Computed values

When Ta4N5 (space group I4/m) is calculated with r2SCAN, the imaginary part of the dielectric constant due to interband transitions at 3 eV is 6.8 and the imaginary part of the dielectric constant due to interband transitions at 5 eV is 6.0.
We ran r2SCAN on SrPt₃In₂ (space group #191) and found that its imaginary part of the dielectric constant due to interband transitions at 3 eV is 4.8 and its imaginary part of the dielectric constant due to interband transitions at 5 eV is 5.9.
We ran r2SCAN on Tm₂Au₂Sn (space group #136) and found that its imaginary part of the dielectric constant due to interband transitions at 3 eV is 14 and its imaginary part of the dielectric constant due to interband transitions at 5 eV is 5.4.
We ran r2SCAN on Ba₃Pt₂Au (space group #65) and found that its imaginary part of the dielectric constant due to interband transitions at 0.5 eV is 16, its imaginary part of the dielectric constant due to interband transitions at 0.75 eV is 5.8, its imaginary part of the dielectric constant due to interband transitions at 1 eV is 3.8, its imaginary part of the dielectric constant due to interband transitions at 1.25 eV is 3.5, its imaginary part of the dielectric constant due to interband transitions at 1.5 eV is 5.0 and its imaginary part of the dielectric constant due to interband transitions at 2 eV is 16.
When Pd6AuSn (space group C2/m) is calculated with r2SCAN, the imaginary part of the dielectric constant due to interband transitions at 3 eV is 10 and the imaginary part of the dielectric constant due to interband transitions at 5 eV is 5.6.
We ran r2SCAN on Ti3NbIn2 (space group P4/mmm) and found that its imaginary part of the dielectric constant due to interband transitions at 3 eV is 16 and its imaginary part of the dielectric constant due to interband transitions at 5 eV is 11.
When Zr₃SbSe₈ (space group #166) is calculated with r²SCAN+rVV10, the imaginary part of the dielectric constant due to interband transitions at 3 eV is 4.9 and the imaginary part of the dielectric constant due to interband transitions at 5 eV is 14.
We ran r2SCAN on Pu₂RuPb (space group #123) and found that its imaginary part of the dielectric constant due to interband transitions at 0.5 eV is 79, its imaginary part of the dielectric constant due to interband transitions at 0.75 eV is 66, its imaginary part of the dielectric constant due to interband transitions at 1 eV is 64, its imaginary part of the dielectric constant due to interband transitions at 1.25 eV is 40, its imaginary part of the dielectric constant due to interband transitions at 1.5 eV is 33 and its imaginary part of the dielectric constant due to interband transitions at 2 eV is 23.